Simulation summary

gaseous TeH(OtBu), name: (tert-butoxo)hydridotellurium | binary-encounter-Bethe (BEB) theory on Hartree-Fock orbitals with an ωB97M-V threshold (remark: not checked against measurements) | electron-impact ionization rate constant (Maxwellian EEDF, T$_e$ = 2 eV): 6.7e-16 m³/s | electron-impact ionization rate constant (Maxwellian EEDF, T$_e$ = 3 eV): 4.3e-15 m³/s | electron-impact ionization rate constant (Maxwellian EEDF, T$_e$ = 5 eV): 2.5e-14 m³/s | electron-impact ionization rate constant (Maxwellian EEDF, T$_e$ = 10 eV): 1.2e-13 m³/s